Task: estimate the PBEsol + dilute-defect thermodynamics with r2SCAN vibrations result for interstitial Al in monoclinic AuAl (P2$_1$/m) (non-split, open-site interstitial, lowest E$_f$ of those found, lattice angle β of 92°) (remark: not checked against measurements).
Answer: log10 of the equilibrium defect site fraction (per lattice site) at 400 °C, on-stoichiometry -13.1, lg c$_d$ at thermal equilibrium, 400 °C, +0.2 at.% Al off stoichiometry, c$_d$ per lattice site -11.0 and lg c$_d$ at thermal equilibrium, 400 °C, +0.2 at.% Au off stoichiometry, c$_d$ per lattice site -15.2

Task: estimate the RPBE + dilute-defect thermodynamics with r2SCAN vibrations result for interstitial La in cubic Al$_2$La (Fd$\bar{3}$m) (lowest-energy non-dumbbell interstitial found, in an open site) (remark: not checked against measurements).
Answer: log10 of the equilibrium defect site fraction (per lattice site) at 400 °C, on-stoichiometry -39.4, lg c$_d$ at thermal equilibrium, 400 °C, +0.2 at.% Al off stoichiometry, c$_d$ per lattice site -44.8 and lg c$_d$ at thermal equilibrium, 400 °C, +0.2 at.% La off stoichiometry, c$_d$ per lattice site -32.9

Task: estimate the r2SCAN + dilute-defect thermodynamics with r2SCAN vibrations result for a missing Ti atom in hexagonal pentatitanium trisilicide (P6$_3$/mcm) (m2m site (multiplicity 6)) (remark: this method missed its lab check on diffusion in compounds; uses lower magnetic states in which it wasn't relaxed).
Answer: log10 of the equilibrium defect site fraction (per lattice site) at 400 °C, on-stoichiometry -24.9, lg c$_d$ at thermal equilibrium, 400 °C, +0.2 at.% Si off stoichiometry, c$_d$ per lattice site -19.4 and lg c$_d$ at thermal equilibrium, 400 °C, +0.2 at.% Ti off stoichiometry, c$_d$ per lattice site -28.3

Q: What does PBEsol + dilute-defect thermodynamics with r2SCAN vibrations give for an Ir-on-Al antisite defect in cubic IrAl (Pm$\bar{3}$m) (remark: not checked against measurements; pairs of vacancies form at almost no cost in this crystal)?
A: The log10 of the equilibrium defect site fraction (per lattice site) at 400 °C, on-stoichiometry is -16.9, the lg c$_d$ at thermal equilibrium, 400 °C, +0.2 at.% Al off stoichiometry, c$_d$ per lattice site is -18.2 and the lg c$_d$ at thermal equilibrium, 400 °C, +0.2 at.% Ir off stoichiometry, c$_d$ per lattice site is -15.5.